Calculated properties

Q: What does HSE give for a sheet of Sn2Te2Se (R-3m) (1 layer)?
A: The calculated band gap is 0.0 eV.

Q: What does GGA-PBEsol give for the (10-11) face of Sr4S3 (R-3m) (10.9 Å film)?
A: The work function is 3.4 eV.

Q: What does PBEsol+SOC give for CoAgAl2 (P-3m1)?
A: The magnetic moment is 0.2 μB/atom.

Task: estimate the GGA-PBEsol result for the (100) surface of GaAlN2 (Pna21) (8.2 Å film).
Answer: surface energy 2.0 J/m2

Task: estimate the HISS+SOC result for a (100)-oriented film of NbNiAs (about 9 Å thick, with Ge for the outermost As).
Answer: density of states within about 0.2 eV of the Fermi level 0.333 states/eV per atom

Q: What does HSE give for the neutral Ag vacancy (VAg) in Pd3AgZn (C2/m) (30-atom cell)?
A: The density of states within about 0.4 eV of the Fermi level is 0.250 states/eV per atom.

Q: What does HSE give for Al3GaN2PSb (Amm2)?
A: The calculated band gap is 0.0 eV.

Q: What does HSE give for SnSiGe2Se8 (C2)?
A: The elastic Debye temperature is 174.8 K.

Task: estimate the r²SCAN+rVV10 result for the neutral Ir vacancy (VIr) (site 1 of 2) in CrIr2Rh (I-4m2) (32-atom cell).
Answer: density of states within about 0.4 eV of the Fermi level 0.947 states/eV per atom, spin polarisation near the Fermi level 16.03 % and largest spin moment on one atom 2.778 μB

Q: What does MACE-MPA-0 (machine-learned potential) give for YIr2O6 (P-31m) (remark: not the ground state)?
A: The lowest optical phonon at the zone centre (negative if imaginary) is 121.3 cm⁻¹.

Task: estimate the r²SCAN result for the (010) face of W4Ni3 (Cm) (4.0 Å film) (remark: doubtful: the cell's symmetry or starting geometry may have kept it from a lower structure).
Answer: surface energy 2.8 J/m2

Task: estimate the HSE result for HfTiCu (P4/mmm).
Answer: density of states within about 0.4 eV of the Fermi level 0.424 states/eV per atom